Within r2SCAN+rVV10, the etch step *ZnF + *O + HF(g) + H2O(g) → *ZnF-F + *O-H + H2O(g), where F is shared with Zn and Zn (HF splitting its H-F bond over ZnF and O, with H2O as the proton's relay) on fluorinated ZnO(0001) (wurtzite) with a bridging-F coverage of 5.6 nm⁻² (initial bonds (Å) of one O at the site: Zn 1.94, Zn 2.01, Zn 2.04, Zn 2.05, cell area (nm²): 1.08) (remark: the polar slab has an unscreened field) is found to have a length of the new zinc–fluorine bond in the reaction product of 2.11 angstrom and a length of the new oxygen–hydrogen bond in the reaction product of 0.97 angstrom.